Calculated properties

According to vdW-DF3-opt2, Al2S3 (space group P321) has an interlayer sliding barrier of 0.24 meV/Å^2 and a barrier height for layer gliding (at the higher-barrier gap where there are two) of 0.25 meV/Å^2.

According to r2SCAN+D4, rhombohedral Sb₂Te₃ (space group R3̄m) has an interlayer sliding barrier of 2.29 meV/Å^2 and a barrier height for layer gliding (at the higher-barrier gap where there are two) of 2.29 meV/Å^2.

According to r2SCAN+rVV10, AlCoSi₂Te₆ (space group R3) has an interlayer sliding barrier of 1.35 meV/Å^2.

According to r2SCAN+D4, GeS2 (space group P-3c1) has an interlayer sliding barrier of 0.22 meV/Å^2 and a barrier height for layer gliding (at the higher-barrier gap where there are two) of 0.22 meV/Å^2.

According to rev-vdW-DF2, As₃K₂Th₂ (space group R3̄m) has an interlayer sliding barrier of 0.21 meV/Å^2 and a barrier height for layer gliding (at the higher-barrier gap where there are two) of 0.21 meV/Å^2.

At the r2SCAN+rVV10 level, Bi₂OS₂ (space group P4/nmm) shows an interlayer sliding barrier of 14.71 meV/Å^2 and a barrier height for layer gliding (at the higher-barrier gap where there are two) of 14.71 meV/Å^2.

According to r2SCAN+rVV10, Ga₂NiS₄ (space group P3̄m1) has an interlayer sliding barrier of 1.50 meV/Å^2 and a barrier height for layer gliding (at the higher-barrier gap where there are two) of 1.50 meV/Å^2.

According to r2SCAN+rVV10, PtSe₂Sn₂ (space group Pca2₁) has an interlayer sliding barrier of 3.76 meV/Å^2 and a barrier height for layer gliding (at the higher-barrier gap where there are two) of 3.76 meV/Å^2.